First-principles data

| compound | case | functional | remark | solution energy (taking up bixbyite In2O3 and giving off monoclinic HfO2) [eV per In] | change on doping in the vacuum-level step (face near the dopants minus far face) [eV] |
|---|---|---|---|---|---|
| a free-standing (101) film of 6 cation layers cut from tetragonal (P42/nmc) Hf0.5Zr0.5O2 | indexed on a 3.6 × 3.6 × 5.2 Å cell, Hf and Zr in alternate planes, bare, doped with 2 In for Hf and 1 O vacancy per 45 Å² cell, dopants in the outermost cation layer | r2SCAN on r2SCAN+rVV10 geometries | not checked against measurements; includes the doped film's leaving its phase | -0.355 | 1.86 |